First-principles data

GeSi2O6 [C2], [001] axis strained uniaxially by -0.8% | PBE (remark: doubtful) | min. Ge–1NN distance: 1.752 Å | d_max from Ge to its first coordination shell: 1.754 Å
Ni5Ge3 [C2/c] | PBEsol | min. Ge–1NN distance: 2.331 Å | d_max from Ge to its first coordination shell: 2.704 Å
Ni3PtGeSi3 [Pm] | PBEsol | min. Ge–1NN distance: 2.359 Å | d_max from Ge to its first coordination shell: 2.572 Å
Ge5Si7 [Cm] | PBEsol | min. Ge–1NN distance: 2.395 Å | d_max from Ge to its first coordination shell: 2.461 Å
GeSi3 [Cm] | PBE | min. Ge–1NN distance: 2.390 Å | d_max from Ge to its first coordination shell: 2.489 Å
Si5C4Ge [Cm] | PBEsol | min. Ge–1NN distance: 2.286 Å | d_max from Ge to its first coordination shell: 2.302 Å
Ni3CoGe4 [Pm] | PBEsol | min. Ge–1NN distance: 2.301 Å | d_max from Ge to its first coordination shell: 2.840 Å
NiPtGe [Pm] | PBE | min. Ge–1NN distance: 2.293 Å | d_max from Ge to its first coordination shell: 2.891 Å
PbGeCSi [Pm] | PBEsol | min. Ge–1NN distance: 2.369 Å | d_max from Ge to its first coordination shell: 2.497 Å